DFT results

the aqueous conversion of [Cd(C4H4O6)(H2O)5] (capped trigonal prismatic, singlet, ligand bound by 1 alcohol OH and 1 carboxyl O, protonated at alcohol O and coordinated alcohol O) to [Cd(C4H4O6)(H2O)4] (capped octahedral, singlet, ligand bound by 2 alcohol OH and 1 carboxyl O, protonated at coordinated alcohol O ×2) (balanced by liquid water; ligand, in any protonation state: L-tartrate) was studied in PBE0-D3(BJ)/SMD//B3LYP-D4 with no outer waters (remark: not checked against measurements), where its standard Gibbs energy change at 25 °C equals -6.0 kJ/mol.